Q: What does r²SCAN+rVV10 give for the (10-10) Lu<sub>3</sub>Pt<sub>4</sub> surface (R-3, no. 148)?
A: The E<sub>vac</sub> − E<sub>F</sub> is 3.65 eV.

Q: What does DFT (r2SCAN) give for the (10-14) LuHfN<sub>2</sub> surface (R-3m, no. 166)?
A: The E<sub>vac</sub> − E<sub>F</sub> is 1.71 eV.